compound, case, theory, remark, result
unsupported 6-cation-layer ZrO₂ (101) slab cleaved from the tetragonal P42/nmc phase, "3.6 × 3.6 × 5.2 Å cell setting, bare surfaces, 2 Zr replaced by Dy in the 2nd cation layer and 1 O removed from the slab per 45 Å² cell", one-shot HSE06 on r2SCAN+rVV10 orbitals and geometries, not checked against measurements, E_sol per Dy (bixbyite Dy₂O₃ → monoclinic ZrO₂) -0.637 eV per Dy
isolated slab with 6 metal-atom layers built from bulk ferroelectric Pca21 HfO₂ in the (100) orientation, "clean 1×2 slab, polar direction c, 1 V_O and 2 substitutional Dy on Hf sites per 51 Å² cell, dopants in cation layer 2 (surface = 1)", one-shot HSE06 on r2SCAN+rVV10 orbitals and geometries, not checked against measurements, E_sol per Dy (bixbyite Dy₂O₃ → monoclinic HfO₂) 0.510 eV per Dy